First-principles data

rhombohedral C3Sn2Zr5(0001) surface (space group R-3m, #166), terminated by Zr over C / r²SCAN / E_vac − E_F: 4.48 eV